DFT results

Within transition-state theory on optB88-vdW//r²SCAN+rVV10, (dimethylamino)trimethylsilane adsorbed on surface-chlorinated (-111)-oriented monoclinic HfO2 carrying 2.3 terminally bound and 6.9 bridge-bonded Cl per nm² (1.31 nm² slab cell, gas phase at 10 Pa) (remark: not checked against measurements; includes the strain of a crowded layer) is found to have a log₁₀ of the equilibrium fractional surface coverage of the undissociated molecule at 250 °C, reactions excluded of -7.7. Dichlorobis(cyclopentadienyl)hafnium adsorbed on a full inhibitor layer of aniline (bound by aniline → C6H6N* + ½ H2; 2.0 per nm²), less one molecule per cell, on bare tungsten(110) (1.48 nm² slab cell, gas phase at 10 Pa) was studied in transition-state theory on optB88-vdW//r²SCAN+rVV10 (remark: not checked against measurements; with estimated vibrations), where its log₁₀ of the equilibrium fractional surface coverage of the undissociated molecule at 250 °C, reactions excluded equals -0.8. Within transition-state theory on HSE06-D3(BJ)//r²SCAN+rVV10, tricarbonyl(trimethylenemethane)ruthenium adsorbed on a full inhibitor layer of butylphosphonic acid (bound by BuPO3H2 + OH* → PC4H10O3* + H2O; 3.4 per nm²) on amorphous SiO2 with 4.1 OH/nm² (1.45 nm² slab cell, gas phase at 10 Pa) (remark: not checked against measurements; one patch of a glass that a learned potential made; the slab has a lower form; with estimated vibrations) is found to have a log₁₀ of the equilibrium fractional surface coverage of the undissociated molecule at 250 °C, reactions excluded of -8.3. Within transition-state theory on optB88-vdW//r²SCAN+rVV10, tetrakis(dimethylamido)molybdenum adsorbed on a full inhibitor layer of acetylacetone (enol) (bound by Hacac + OH* → C5H7O2* + H2O; 3.6 per nm²) on amorphous Al2O3 with 7.2 OH/nm² (1.11 nm² slab cell, gas phase at 10 Pa) (remark: not checked against measurements; one patch of a glass that a learned potential made; the slab has a lower form; with estimated vibrations) is found to have a log₁₀ of the equilibrium fractional surface coverage of the undissociated molecule at 250 °C, reactions excluded of -7.0. Methoxo(methyl)bis(methylcyclopentadienyl)hafnium adsorbed on a full inhibitor layer of butylphosphonic acid (bound by BuPO3H2 → PC4H10O3* + ½ H2; 5.7 per nm²), less one molecule per cell, on bare ruthenium(0001) (1.57 nm² slab cell, gas phase at 10 Pa) was studied in transition-state theory on r²SCAN+rVV10 (remark: not checked against measurements; the reference layer relaxed to a lower form; with estimated vibrations), where its log₁₀ of the equilibrium fractional surface coverage of the undissociated molecule at 250 °C, reactions excluded equals -8.6. Within transition-state theory on r²SCAN+rVV10, bis(acetylacetonato)dioxomolybdenum adsorbed on a full inhibitor layer of acetylacetone (enol) (bound by Hacac + NH2* → C5H7O2* + NH3; 3.4 per nm²), less one molecule per cell, on a-Si3N4 slab terminated by NH2 (4.3 nm⁻²) and NH (4.3 nm⁻²) (1.16 nm² slab cell, gas phase at 10 Pa) (remark: not checked against measurements; crowded by its periodic images; one patch of a glass that a learned potential made; the slab has a lower form; with estimated vibrations) is found to have a log₁₀ of the equilibrium fractional surface coverage of the undissociated molecule at 250 °C, reactions excluded of -4.7. WF6 adsorbed on clean TiN(100) surface (1.16 nm² slab cell, gas phase at 10 Pa) was studied in transition-state theory on rev-vdW-DF2//r²SCAN+rVV10 (remark: not checked against measurements), where its log₁₀ of the equilibrium fractional surface coverage of the undissociated molecule at 250 °C, reactions excluded equals 0.0.